rhombohedral In6Al7 (R-3m); r²SCAN; 400–700 nm absorption cross section per volume of a sphere in water in the small-particle limit: 2.1 μm²/μm³; 700–1350 nm absorption cross section per volume of a sphere in water in the small-particle limit: 0.53 μm²/μm³
tetragonal La4PdZn3 (P4/mmm); r²SCAN; 400–700 nm absorption cross section per volume of a sphere in water in the small-particle limit: 21 μm²/μm³; 700–1350 nm absorption cross section per volume of a sphere in water in the small-particle limit: 5.6 μm²/μm³
BaCa2Zn2 (Cmmm); r²SCAN; 400–700 nm absorption cross section per volume of a sphere in water in the small-particle limit: 48 μm²/μm³; 700–1350 nm absorption cross section per volume of a sphere in water in the small-particle limit: 6.7 μm²/μm³
orthorhombic Sm2ReC2 (Pnma); r²SCAN; 400–700 nm absorption cross section per volume of a sphere in water in the small-particle limit: 17 μm²/μm³; 700–1350 nm absorption cross section per volume of a sphere in water in the small-particle limit: 6.4 μm²/μm³
Ta3C2 (P-3m1); r²SCAN; 400–700 nm absorption cross section per volume of a sphere in water in the small-particle limit: 12 μm²/μm³; 700–1350 nm absorption cross section per volume of a sphere in water in the small-particle limit: 5.0 μm²/μm³
Ca2Pd3CuSi4 (P-4m2); r²SCAN; 400–700 nm absorption cross section per volume of a sphere in water in the small-particle limit: 36 μm²/μm³; 700–1350 nm absorption cross section per volume of a sphere in water in the small-particle limit: 4.4 μm²/μm³
cubic Y6In2BO (Fm-3m); r²SCAN; 400–700 nm absorption cross section per volume of a sphere in water in the small-particle limit: 16 μm²/μm³; 700–1350 nm absorption cross section per volume of a sphere in water in the small-particle limit: 4.4 μm²/μm³
tetragonal Ti2NbP2 (P4/mbm); r²SCAN; 400–700 nm absorption cross section per volume of a sphere in water in the small-particle limit: 16 μm²/μm³; 700–1350 nm absorption cross section per volume of a sphere in water in the small-particle limit: 4.9 μm²/μm³
tetragonal Mn3Fe (I4/mmm); r²SCAN; 400–700 nm absorption cross section per volume of a sphere in water in the small-particle limit: 12 μm²/μm³; 700–1350 nm absorption cross section per volume of a sphere in water in the small-particle limit: 3.7 μm²/μm³
tetragonal TaMo5 (P4/mmm); r²SCAN; 400–700 nm absorption cross section per volume of a sphere in water in the small-particle limit: 9.7 μm²/μm³; 700–1350 nm absorption cross section per volume of a sphere in water in the small-particle limit: 4.0 μm²/μm³
Y2Ni4Ge3Sb (P-4m2); r²SCAN; 400–700 nm absorption cross section per volume of a sphere in water in the small-particle limit: 19 μm²/μm³; 700–1350 nm absorption cross section per volume of a sphere in water in the small-particle limit: 7.4 μm²/μm³
Pd3BiP (Imma); r²SCAN; 400–700 nm absorption cross section per volume of a sphere in water in the small-particle limit: 15 μm²/μm³; 700–1350 nm absorption cross section per volume of a sphere in water in the small-particle limit: 5.7 μm²/μm³